Simulation summary

| Formula | Space group | Case | Method | Result |
|---|---|---|---|---|
| GeSn$_{11}$ | No. 157 | +4.5% shear strain between [0001] and [1-100] | OFR2 | density of states within about 0.4 eV of the Fermi level 0.080 states/eV per atom |
| ZrPtSi | No. 62 | +2% uniaxial strain along [001], other dimensions held | DFT-r2SCAN | mean distance to the nearest neighbour 2.594 Å; shortest distance from Pt to its first shell of neighbours 2.503 Å; longest distance from Pt to its first shell of neighbours 2.558 Å |